Calculated properties

Calculations on ScInS2 (space group R-3m) with r2SCAN+rVV10 yield a formation energy from the elements of -1.52 eV per atom.